| Crystal | Case | Method | Remark | Result |
|---|---|---|---|---|
| a 2-atom Pt cluster on monolayer 1T-PtSe2 | lowest form found, unreacted with the surface | PBEsol | the same calculation in r2SCAN+rVV10 missed its lab check; rests on an intact structure that is metastable against reacting with the surface | per-atom dissociation energy of the supported cluster into isolated adatoms 0.32 eV; E_(N−1) + E1 − EN (adsorbed clusters and isolated adatom) 0.64 eV; formation energy per atom relative to the bulk metal 2.43 eV |
| In cluster with 3 atoms on Ir(111) | most stable cluster geometry obtained, surface reaction not included | PBEsol | the same calculation in r2SCAN+rVV10 missed its lab check | per-atom dissociation energy of the supported cluster into isolated adatoms 0.08 eV; E_(N−1) + E1 − EN (adsorbed clusters and isolated adatom) 0.18 eV; energy released per atom on forming the adsorbed cluster from free gas-phase atoms (positive if exothermic) 3.67 eV |
| Cu_2 on TiN(111) terminated by a complete O layer in the sites of the next N layer, with one-third of the O atoms carrying H | most stable cluster geometry obtained, surface reaction not included | RPBE | the same calculation in r2SCAN+rVV10 missed its lab check; the intact adatom is only metastable; an idealized termination | per-atom dissociation energy of the supported cluster into isolated adatoms 0.89 eV; E_(N−1) + E1 − EN (adsorbed clusters and isolated adatom) 1.77 eV |
| 4-atom In cluster on the bare RuAl(110) surface | most stable cluster geometry obtained, surface reaction not included | r²SCAN+rVV10 | this method missed its lab check; a larger cell may hold a lower, longer shape; the program warned about an electronic state; the slab's magnetism may be an artefact | per-atom dissociation energy of the supported cluster into isolated adatoms -0.04 eV; E_(N−1) + E1 − EN (adsorbed clusters and isolated adatom) -0.29 eV; energy released per atom on forming the adsorbed cluster from free gas-phase atoms (positive if exothermic) 3.48 eV; fragmentation energy, N → 2 + 2 atoms, both fragments adsorbed -0.30 eV |
| 4-atom Re cluster on the bare MgO(100) surface | most stable cluster geometry obtained, surface reaction not included | rev-vdW-DF2 | the same calculation in r2SCAN+rVV10 missed its lab check | per-atom dissociation energy of the supported cluster into isolated adatoms 3.31 eV; E_(N−1) + E1 − EN (adsorbed clusters and isolated adatom) 5.16 eV; formation energy per atom relative to the bulk metal 3.82 eV; energy released per atom on forming the adsorbed cluster from free gas-phase atoms (positive if exothermic) 4.26 eV; fragmentation energy, N → 2 + 2 atoms, both fragments adsorbed 5.12 eV |
| 6-atom Zn cluster on the bare InP(110) surface | most stable cluster geometry obtained, surface reaction not included | rev-vdW-DF2 | the same calculation in r2SCAN+rVV10 missed its lab check; the intact adatom is only metastable; the flat form isn't level | per-atom dissociation energy of the supported cluster into isolated adatoms 0.00 eV; E_(N−1) + E1 − EN (adsorbed clusters and isolated adatom) 0.13 eV |
| a 3-atom Mn cluster on Al(111) | lowest form found, unreacted with the surface | RPBE | the same calculation in r2SCAN+rVV10 missed its lab check | per-atom dissociation energy of the supported cluster into isolated adatoms 0.47 eV; energy released per atom on forming the adsorbed cluster from free gas-phase atoms (positive if exothermic) 2.32 eV |
| a 6-atom Rh cluster on bare monoclinic ZrO2(-111) | lowest form found, unreacted with the surface | PBEsol | the same calculation in r2SCAN+rVV10 missed its lab check; rests on an intact structure that is metastable against reacting with the surface | per-atom dissociation energy of the supported cluster into isolated adatoms 1.42 eV; E_(N−1) + E1 − EN (adsorbed clusters and isolated adatom) 1.74 eV |
| a 2-atom W cluster on bare C54-TiSi2(001) | lowest form found, unreacted with the surface | RPBE | the same calculation in r2SCAN+rVV10 missed its lab check; rests on an intact structure that is metastable against reacting with the surface; the thin slab distorts; the surface is metastable, as it has a lower form | per-atom dissociation energy of the supported cluster into isolated adatoms 0.63 eV; E_(N−1) + E1 − EN (adsorbed clusters and isolated adatom) 1.26 eV; formation energy per atom relative to the bulk metal 2.27 eV; energy released per atom on forming the adsorbed cluster from free gas-phase atoms (positive if exothermic) 5.39 eV |
| Fe_3/SiO2(101) (α-cristobalite, 2.4 OSiMe3 nm⁻², 2.4 OH nm⁻²) | most stable cluster geometry obtained, surface reaction not included | r²SCAN+rVV10 | this method missed its lab check; may include a change of the surface itself; an atom lies within the surface; rests on an intact structure that is metastable against reacting with the surface | per-atom dissociation energy of the supported cluster into isolated adatoms 1.15 eV; E_(N−1) + E1 − EN (adsorbed clusters and isolated adatom) 2.08 eV; formation energy per atom relative to the bulk metal 3.00 eV; energy released per atom on forming the adsorbed cluster from free gas-phase atoms (positive if exothermic) 1.89 eV |
| a 3-atom Pt cluster on monolayer MoTe2 | lowest form found, unreacted with the surface | rev-vdW-DF2 | the same calculation in r2SCAN+rVV10 missed its lab check | per-atom dissociation energy of the supported cluster into isolated adatoms 0.29 eV; E_(N−1) + E1 − EN (adsorbed clusters and isolated adatom) 0.89 eV; formation energy per atom relative to the bulk metal 2.10 eV |
| a 2-atom Ti cluster on Si(100)-(2×1), with one H on each dimer atom | lowest form found, including any reaction with the surface | rev-vdW-DF2 | the same calculation in r2SCAN+rVV10 missed its lab check; an atom lies within the surface; it reacts with the surface, and a lower structure may well be missing | per-atom dissociation energy of the supported cluster into isolated adatoms 0.41 eV |
| supported Mg_2 cluster on 1L HfS2 (1T polytype) | most stable cluster geometry obtained, surface reaction not included | rev-vdW-DF2 | the same calculation in r2SCAN+rVV10 missed its lab check | per-atom dissociation energy of the supported cluster into isolated adatoms -0.16 eV; E_(N−1) + E1 − EN (adsorbed clusters and isolated adatom) -0.33 eV; formation energy per atom relative to the bulk metal 0.19 eV; energy released per atom on forming the adsorbed cluster from free gas-phase atoms (positive if exothermic) 1.18 eV |
| Ta_6 on single-layer WS2 | most stable cluster geometry obtained, surface reaction not included | rev-vdW-DF2 | the same calculation in r2SCAN+rVV10 missed its lab check; the intact adatom is only metastable; rests on an intact structure that is metastable against reacting with the surface | per-atom dissociation energy of the supported cluster into isolated adatoms 3.49 eV; E_(N−1) + E1 − EN (adsorbed clusters and isolated adatom) 4.96 eV |
| 4-atom zinc cluster supported on β-Si3N4(10-10) bearing 4.5 NH2 and 4.5 NH per square nanometre | most stable cluster geometry obtained, surface reaction not included | rev-vdW-DF2 | the same calculation in r2SCAN+rVV10 missed its lab check; may include a change of the surface itself | per-atom dissociation energy of the supported cluster into isolated adatoms 0.18 eV; E_(N−1) + E1 − EN (adsorbed clusters and isolated adatom) 0.60 eV; formation energy per atom relative to the bulk metal 0.73 eV; energy released per atom on forming the adsorbed cluster from free gas-phase atoms (positive if exothermic) 0.38 eV; fragmentation energy, N → 2 + 2 atoms, both fragments adsorbed 0.61 eV |
| a 3-atom Au cluster on hydroxylated monoclinic HfO2(-111), with 2.3 terminal OH and 2.3 bridging OH per nm² | lowest form found, unreacted with the surface | r²SCAN+rVV10 | this method missed its lab check | per-atom dissociation energy of the supported cluster into isolated adatoms 1.07 eV; E_(N−1) + E1 − EN (adsorbed clusters and isolated adatom) 0.70 eV; formation energy per atom relative to the bulk metal 1.47 eV; energy released per atom on forming the adsorbed cluster from free gas-phase atoms (positive if exothermic) 2.35 eV |
| W_2 cluster on the clean m-WO3(001) surface | most stable cluster geometry obtained, surface reaction not included | PBEsol | the same calculation in r2SCAN+rVV10 missed its lab check; may include a change of the surface itself; an atom lies within the surface; rests on an intact structure that is metastable against reacting with the surface | per-atom dissociation energy of the supported cluster into isolated adatoms -0.48 eV; E_(N−1) + E1 − EN (adsorbed clusters and isolated adatom) -0.97 eV |
| 4-atom Zn cluster on the bare NiAl(110) surface | most stable cluster geometry obtained, surface reaction not included | r²SCAN+rVV10 | this method missed its lab check; a larger cell may hold a lower, longer shape | per-atom dissociation energy of the supported cluster into isolated adatoms 0.08 eV; E_(N−1) + E1 − EN (adsorbed clusters and isolated adatom) 0.11 eV; formation energy per atom relative to the bulk metal 0.09 eV; energy released per atom on forming the adsorbed cluster from free gas-phase atoms (positive if exothermic) 1.59 eV; fragmentation energy, N → 2 + 2 atoms, both fragments adsorbed 0.22 eV |
| Bi_3/ZnO(10-10) (wurtzite, bare surface) | most stable cluster geometry obtained, surface reaction not included | rev-vdW-DF2 | the same calculation in r2SCAN+rVV10 missed its lab check | per-atom dissociation energy of the supported cluster into isolated adatoms 0.79 eV; E_(N−1) + E1 − EN (adsorbed clusters and isolated adatom) 0.91 eV; energy released per atom on forming the adsorbed cluster from free gas-phase atoms (positive if exothermic) 2.55 eV |
| 2-atom Co cluster on the bare α-MoO3(010) surface | most stable cluster geometry obtained, surface reaction not included | r²SCAN+rVV10 | this method missed its lab check; an atom lies within the surface; may include a change of the surface itself; includes the cost of raising sunken adatoms to the surface | per-atom dissociation energy of the supported cluster into isolated adatoms -0.51 eV; E_(N−1) + E1 − EN (adsorbed clusters and isolated adatom) -1.02 eV |
| clean W-terminated WC(0001) surface with an adsorbed Nb_4 cluster | most stable cluster geometry obtained, surface reaction not included | PBEsol | the same calculation in r2SCAN+rVV10 missed its lab check | per-atom dissociation energy of the supported cluster into isolated adatoms 0.56 eV; E_(N−1) + E1 − EN (adsorbed clusters and isolated adatom) 0.85 eV; formation energy per atom relative to the bulk metal 0.66 eV; fragmentation energy, N → 2 + 2 atoms, both fragments adsorbed 0.92 eV |
| Mn cluster with 6 atoms on Ta(110) | most stable cluster geometry obtained, surface reaction not included | r²SCAN+rVV10 | this method missed its lab check; its magnetic state differs between methods | per-atom dissociation energy of the supported cluster into isolated adatoms 0.12 eV; E_(N−1) + E1 − EN (adsorbed clusters and isolated adatom) 0.24 eV; energy released per atom on forming the adsorbed cluster from free gas-phase atoms (positive if exothermic) 3.57 eV; fragmentation energy, N → 4 + 2 atoms, both fragments adsorbed 0.38 eV; fragmentation energy, N → 3 + 3 atoms, both fragments adsorbed 0.35 eV |
| Sn_2 on single-layer MoSe2 | most stable cluster geometry obtained, surface reaction not included | r²SCAN+rVV10 | this method missed its lab check | per-atom dissociation energy of the supported cluster into isolated adatoms 0.79 eV; E_(N−1) + E1 − EN (adsorbed clusters and isolated adatom) 1.58 eV; energy released per atom on forming the adsorbed cluster from free gas-phase atoms (positive if exothermic) 1.91 eV |
| Re 2-atom cluster on the bare (001) face of tetragonal W2N (β-Mo2N-type) | best structure found, including reacted configurations | PBEsol | the same calculation in r2SCAN+rVV10 missed its lab check; it reacts with the surface, and a lower structure may well be missing; the surface is metastable, as it has a lower form | per-atom dissociation energy of the supported cluster into isolated adatoms 0.12 eV; formation energy per atom relative to the bulk metal 0.86 eV; energy released per atom on forming the adsorbed cluster from free gas-phase atoms (positive if exothermic) 7.93 eV |